Compound & Space group & Method & Result \\
\hline
Li2H4TeO6 & C2/c & r2SCAN+rVV10 shifted to the HSE06 gap & b-axis refractive index at 589 nm 1.72; refractive index n at 37° from [100] (λ = 589 nm) 1.73; principal refractive index at 589 nm (axis inclined 32° to c) 1.75 \\
TiMnCo$_2$Pt$_2$Al$_2$ & P$\bar{4}$m2, no. 115 & r2SCAN & logarithmic volume derivative of the magnetic moment 0.63; hydrostatic bulk modulus 181 GPa \\